First-principles data

When Ti5SeS3 (Cm) is calculated with TM (remark: doubtful: it includes the strain energy of another functional's geometry), the energy of mixing from Ti5Se4 and Ti5S4 in the I4/m structure is 1.409 meV/atom.